Calculated properties

Gd2MgZrO6 (gadolinium magnesium zirconium oxide) in Ibca; HSE06, of the electrons alone, at long wavelengths; Δn: 0.048; index of refraction: 1.931